| Formula | Symmetry | System | Method | E_bind (positive if bound) for Al(Hf)′ + La(Hf)′ -> (Al(Hf)-La(Hf))′′ [eV] |
|---|---|---|---|---|
| HfO2 | Pca21 | lanthanum at the hafnium position neighboring aluminum at the hafnium position | HSE06 hybrid DFT | 0.20 |